tetragonal Cd₂Mg₃Te₆Zn (P4̄m2, #115) | DFT-LDA | V/N: 32 Å3/atom